Computed values

Task: estimate the PBEsol (partly with r2SCAN force constants) + T-matrix and Boltzmann transport result for a Cu interstitial (Cu_{i}) in magnesium oxide (MgO) (1 × 10²⁰ cm⁻³ defects in the +2 charge state, 1 unpaired electron each, excluding scattering by free carriers) (remark: the same calculation in r2SCAN missed its lab check on dopants that give free carriers; the defect's scattering is probably a little low; leaves out scattering by the defect's spin or reorientation; rough, as an atom is too loosely held to be harmonic; sensitive to a small gap between the defect's levels).
Answer: mean phonon-defect scattering rate τ⁻¹ at 2 THz from the force-constant perturbation VK alone 210 ns⁻¹, mean phonon-defect scattering rate τ⁻¹ at 3 THz from the force-constant perturbation VK alone 540 ns⁻¹, mean phonon-defect scattering rate τ⁻¹ at 4 THz from the force-constant perturbation VK alone 310 ns⁻¹, mean phonon-defect scattering rate τ⁻¹ at 6 THz from the force-constant perturbation VK alone 260 ns⁻¹, mean phonon-defect scattering rate τ⁻¹ at 8 THz from the force-constant perturbation VK alone 210 ns⁻¹ and mean phonon-defect scattering rate τ⁻¹ at 12 THz from the force-constant perturbation VK alone 290 ns⁻¹